We ran Boltzmann equation in r2SCAN+U on trigonal MgZnNiTi$_3$O$_9$ (space group P3, trigonal) (remark: without scattering by spins) and found that its r2SCAN+U Boltzmann-transport phonon thermal conductivity anisotropy factor (highest/lowest direction) at T = 300 K is 1.14, its smallest principal value of the lattice thermal conductivity tensor at 300 K from the Boltzmann transport equation with r²SCAN+U is 5.53 W/m-K and its κ$_l$,avg at T = 300 K from r²SCAN+U is 5.80 W/m-K.
We ran Boltzmann equation in r2SCAN+U on MgCr2O4 (space group Fd-3m) (remark: without scattering by spins) and found that its r2SCAN+U Boltzmann-transport phonon thermal conductivity anisotropy factor (highest/lowest direction) at T = 300 K is 1.00, its smallest principal value of the lattice thermal conductivity tensor at 300 K from the Boltzmann transport equation with r²SCAN+U is 58.84 W/m-K and its Tr(κ$_{ph}$)/3 at 300 K from the phonon Boltzmann equation at the r2SCAN+U level is 58.84 W/m-K.
We ran Boltzmann equation in r2SCAN+U on calcite-type VBO$_3$ (space group R-3c, rhombohedral) (remark: without scattering by spins) and found that its r2SCAN+U Boltzmann-transport phonon thermal conductivity anisotropy factor (highest/lowest direction) at T = 300 K is 1.04, its smallest principal value of the lattice thermal conductivity tensor at 300 K from the Boltzmann transport equation with r²SCAN+U is 31.22 W/m-K, its Tr(κ$_{ph}$)/3 at 300 K from the phonon Boltzmann equation at the r2SCAN+U level is 32.14 W/m-K and its average lattice thermal conductivity at 300 K for a grain size of 50 nm (r2SCAN+U) is 16.5 W/m-K.
When orthorhombic Cr$_2$SnTeO$_8$ (space group Cmmm, orthorhombic) is calculated with Boltzmann equation in r2SCAN+U (remark: without scattering by spins), the r2SCAN+U Boltzmann-transport phonon thermal conductivity anisotropy factor (highest/lowest direction) at T = 300 K is 1.85, the smallest principal value of the lattice thermal conductivity tensor at 300 K from the Boltzmann transport equation with r²SCAN+U is 25.68 W/m-K and the κ$_l$,avg at T = 300 K from r²SCAN+U is 35.5 W/m-K.
When triclinic Cu$_3$(PO$_4$)$_2$ (space group P-1, triclinic) is calculated with Boltzmann equation in r2SCAN+U (remark: without scattering by spins), the r2SCAN+U Boltzmann-transport phonon thermal conductivity anisotropy factor (highest/lowest direction) at T = 300 K is 2.37, the smallest principal value of the lattice thermal conductivity tensor at 300 K from the Boltzmann transport equation with r²SCAN+U is 2.94 W/m-K, the Tr(κ$_{ph}$)/3 at 300 K from the phonon Boltzmann equation at the r2SCAN+U level is 5.16 W/m-K and the average lattice thermal conductivity at 300 K for a grain size of 50 nm (r2SCAN+U) is 3.2 W/m-K.
We ran Boltzmann equation in r2SCAN+U on triclinic Mo$_2$Si$_4$O$_7$(PO$_4$)$_4$ (space group P-1, triclinic) (remark: without scattering by spins) and found that its r2SCAN+U Boltzmann-transport phonon thermal conductivity anisotropy factor (highest/lowest direction) at T = 300 K is 2.48, its smallest principal value of the lattice thermal conductivity tensor at 300 K from the Boltzmann transport equation with r²SCAN+U is 1.18 W/m-K and its κ$_l$,avg at T = 300 K from r²SCAN+U is 1.90 W/m-K.
When rhombohedral CoSn(BO$_3$)$_2$ (space group R-3, rhombohedral) is calculated with Boltzmann equation in r2SCAN+U (remark: without scattering by spins), the r2SCAN+U Boltzmann-transport phonon thermal conductivity anisotropy factor (highest/lowest direction) at T = 300 K is 1.31, the smallest principal value of the lattice thermal conductivity tensor at 300 K from the Boltzmann transport equation with r²SCAN+U is 12.53 W/m-K and the κ$_l$,avg at T = 300 K from r²SCAN+U is 15.13 W/m-K.
When double perovskite strontium copper tellurate is calculated with Boltzmann equation in r2SCAN+U (remark: without scattering by spins), the r2SCAN+U Boltzmann-transport phonon thermal conductivity anisotropy factor (highest/lowest direction) at T = 300 K is 1.27, the lattice thermal conductivity κ$_l$ along the lowest-conductivity direction, calculated with r²SCAN+U at 300 K is 2.44 W/m-K and the Tr(κ$_{ph}$)/3 at 300 K from the phonon Boltzmann equation at the r2SCAN+U level is 2.88 W/m-K.
When monoclinic MoSi$_2$O$_6$ (space group C2/c, monoclinic) is calculated with Boltzmann equation in r2SCAN+U (remark: without scattering by spins), the r2SCAN+U Boltzmann-transport phonon thermal conductivity anisotropy factor (highest/lowest direction) at T = 300 K is 1.85, the smallest principal value of the lattice thermal conductivity tensor at 300 K from the Boltzmann transport equation with r²SCAN+U is 3.41 W/m-K, the Tr(κ$_{ph}$)/3 at 300 K from the phonon Boltzmann equation at the r2SCAN+U level is 4.65 W/m-K and the average lattice thermal conductivity at 300 K for a grain size of 50 nm (r2SCAN+U) is 3.4 W/m-K.
We ran Boltzmann equation in r2SCAN+U on NiWO4 (space group P2/c) (remark: without scattering by spins) and found that its r2SCAN+U Boltzmann-transport phonon thermal conductivity anisotropy factor (highest/lowest direction) at T = 300 K is 1.79, its smallest principal value of the lattice thermal conductivity tensor at 300 K from the Boltzmann transport equation with r²SCAN+U is 6.89 W/m-K, its Tr(κ$_{ph}$)/3 at 300 K from the phonon Boltzmann equation at the r2SCAN+U level is 9.22 W/m-K and its average lattice thermal conductivity at 300 K for a grain size of 20 nm (r2SCAN+U) is 3.77 W/m-K.
We ran Boltzmann equation in r2SCAN+U on monoclinic Sr$_2$VO(PO$_4$)$_2$ (space group Cc, monoclinic) (remark: without scattering by spins) and found that its r2SCAN+U Boltzmann-transport phonon thermal conductivity anisotropy factor (highest/lowest direction) at T = 300 K is 1.30, its smallest principal value of the lattice thermal conductivity tensor at 300 K from the Boltzmann transport equation with r²SCAN+U is 1.70 W/m-K and its κ$_l$,avg at T = 300 K from r²SCAN+U is 1.92 W/m-K.
When orthorhombic CoCrO$_4$ (space group Cmcm, orthorhombic) is calculated with Boltzmann equation in r2SCAN+U (remark: without scattering by spins), the r2SCAN+U Boltzmann-transport phonon thermal conductivity anisotropy factor (highest/lowest direction) at T = 300 K is 1.44, the smallest principal value of the lattice thermal conductivity tensor at 300 K from the Boltzmann transport equation with r²SCAN+U is 7.40 W/m-K and the κ$_l$,avg at T = 300 K from r²SCAN+U is 8.53 W/m-K.